Simulation summary

Compound, System, Theory, Remark, Log10 of the uptake rate on TiN(100) over that on Si3N4 (150 °C), Log10 of the uptake rate on TiN(100) over that on Si3N4 (250 °C), Log10 of the uptake rate on TiN(100) over that on Si3N4 (350 °C)
"clean TiN(100) vs. amorphous Si3N4 (4.3 NH2/nm², 4.3 NH/nm²)", "initial uptake of tricarbonyl(1,3-cyclohexadiene)ruthenium after the inhibitor acetylacetone (enol) (100 Pa; a full layer wherever it stays), precursor at 10 Pa", transition-state theory on rev-vdW-DF2//r²SCAN+rVV10 (no better than guessing on published processes), "this method missed its lab check on sticking probabilities; first steps on ideal surfaces, not a film's selectivity; one patch of a glass that a learned potential made; the slab has a lower form; this approach missed its lab check on selectivity; uptake on TiN(100) may be too low", -27.5, -22.7, -19.4